Computed values

Task: estimate the ωB97M-V//ωB97X-D3(BJ) result for gaseous TeOBr2 (name: dibromooxotellurium) (remark: not checked against measurements).
Answer: ionization energy without geometry relaxation 10.18 eV, adiabatic IE 9.90 eV, vertical electron affinity 1.25 eV, electron affinity (adiabatic) 2.87 eV and anion VDE 4.31 eV

Task: estimate the PBE0-D3(BJ)//ωB97X-D3(BJ) result for gaseous SnCl(OH)3 (name: chlorotrihydroxotin) (remark: not checked against measurements).
Answer: ionization energy without geometry relaxation 11.31 eV, adiabatic IE 10.53 eV, vertical electron affinity 0.54 eV, electron affinity (adiabatic) 1.63 eV and anion VDE 3.24 eV